Computed values

## HF + Si(NH<sub>2</sub>)<sub>2</sub>(SiH<sub>3</sub>)(NHSiH<sub>3</sub>) reaction yielding SiH<sub>3</sub>(NH<sub>2</sub>) + SiF(NH<sub>2</sub>)<sub>2</sub>(SiH<sub>3</sub>) in water, solutes in molecular (undissociated) form, 1 M in pure water, implicit solvation only
r²SCAN-D4/SMD//B3LYP-D4 results
remark: checked against only a few measurements; the continuum hydrates HF too weakly
ΔG at 25 °C: -87.1 kJ mol⁻¹